DFT results

| Crystal | Space group | System | Method | Remark | Static k value | experiment |
|---|---|---|---|---|---|---|
| gallium sesquioxide | R-3, no. 148 | external pressure of 3 GPa | r2SCAN | - | 13.7 | Ga2O3 (β, monoclinic, C2/m) at ambient pressure: static permittivity 10 |
| rubidium bisulfide | Cmcm, no. 63 | -2% (001) biaxial strain | r2SCAN | - | 5.6 | - |
| chalcopyrite magnesium silicon diphosphide | - | [110] axis strained uniaxially by +2% | r2SCAN | - | 10.3 | - |
| CaAl2Te4 | P4/nbm, no. 125 | - | PBEsol | doubtful | 13.9 | - |
| BeScAlSe4 | I-4, no. 82 | - | PBEsol | - | 9.6 | - |
| ordered Na1.75Li0.25S | Pm, no. 6 | - | PBEsol | - | 11.1 | - |
| Li2CdSiSe4 | I-4 | - | r2SCAN | - | 7.9 | - |
| ordered Ga0.5Al0.5As | Pmm2, no. 25 | - | PBEsol | doubtful | 13.4 | - |
| NaBaIrH6 | F-43m, no. 216 | - | PBEsol | - | 9.3 | - |
| ordered NaIn0.5Al0.5S2 | I-4, no. 82 | - | r2SCAN | - | 7.2 | - |
| MgSc2SnN4 | I-42m, no. 121 | - | r2SCAN+D3(BJ) | - | 10.4 | - |
| Zn4O3S | I-42m, no. 121 | external pressure of 4 GPa | r2SCAN | - | 9.2 | - |
| CdSiF6 | R-3, no. 148 | - | SG4 | - | 5.3 | - |
| ordered LiAlTe0.5Se1.5 | C2, no. 5 | - | PBEsol | - | 7.9 | - |
| LiScPb2O6 | R3, no. 146 | - | r2SCAN | - | 17.8 | - |
| TaS2H | R3m | - | LDA | - | 10.5 | - |